Calculations on the nickel zinc germanide NiZnGe in P4/nmm with DFT (r2SCAN) yield a bare intraband plasma frequency ħω_p of 6.17 eV, a lowest volume plasmon energy Ep of 16.12 eV, a −ε1/ε2 at 633 nm of 0.04, a total solar absorptance of an opaque surface of 39 %, a daylight transmittance of a 10 nm film of 32 % and a spectral width of the indefinite-permittivity range of 0.00 eV.